Computed values

Calculations on Ni₉BaP₅ (P6₃/mmc, No. 194) with r²SCAN yield an electric field gradient Vzz at Ba of -2.44 ×10²¹ V/m², a (Vxx − Vyy)/Vzz at the Ba site of 0.00, a size of the Ba NMR quadrupolar coupling CQ of 13.9 MHz and a highest zero-field quadrupole resonance frequency of the Ba nuclei of 6.96 MHz. With r²SCAN, we obtain for LaSc2NiIr2Sn3 (Amm2) a volume-normalised absorption cross-section of a small spherical particle in water over 400–700 nm of 12 μm²/μm³ and a volume-normalised absorption cross-section of a small spherical particle in water over 700–1350 nm of 4.5 μm²/μm³. With r²SCAN+U, we obtain for CoLa₂O₅ (P1, No. 1) a stiffness matrix element C11 of 127 GPa, a stiffness matrix element C12 of 71.5 GPa, a stiffness matrix element C13 of 67.2 GPa, a stiffness matrix element C22 of 145 GPa, a stiffness matrix element C23 of 60.3 GPa and a stiffness matrix element C33 of 162 GPa. Calculations on Ca₂CsBr₅ (Immm, No. 71) with r²SCAN+rVV10 yield a hull distance of 24 meV/atom, a cohesive energy Ec of 3.83 eV per atom and a density of 3.96 g/cm³.